Simulation summary

| Formula | Space group | System | Theory | Remark | Calculated bandgap energy [eV] |
|---|---|---|---|---|---|
| tetragonal intermetallic Ir8Cu | I4/mmm | (110) slab, 17.2 Å thin film | PBEsol+DMFT | - | 0.00 |
| orthorhombic silver telluride Ag2Te3 | Immm | (001) slab, 9.9 Å thin film | HISS | - | 0.00 |
| trigonal Nb3TiC2P2 | P3m1 | - | r²SCAN | - | 0.00 |
| In5AlAs3Sb3 | Amm2 | (010) surface, 8.6 Å film | DFT-LDA | - | 0.00 |
| trigonal scandium aluminum indium nitride Sc2AlIn3N6 | P31m | - | r2SCANh | - | 2.51 |
| cubic intermetallic VTc | Pm-3m | (110) slab, 10.6 Å thin film | GGA-PBEsol | - | 0.00 |
| Pt3GeBi5 | - | (10-10) slab, around 11 Å in thickness, indices relative to the ordered structure's axes, outermost Bi exchanged for Sb | TASK | - | 0.00 |
| tetragonal intermetallic Pt4NiAg | P4/mmm | (101) slab, 8.0 Å thin film | HISS | - | 0.00 |
| GaNbO4 | P2/c | (001) surface, 4.9 Å film | GGA-PBEsol | - | 2.61 |
| YSc4N5 | I4/m | (100) surface, 3.6 Å film | DFT-LDA | - | 0.95 |
| tetragonal intermetallic Zr2NbPd | P4/mmm | (110) slab, 7.1 Å thin film | HISS | - | 0.00 |
| Mg2PdH4 | I4/mmm | - | GGA-PBEsol | doubtful: it relaxed to a cell whose proportions differ from the given one's by over 8% | 0.00 |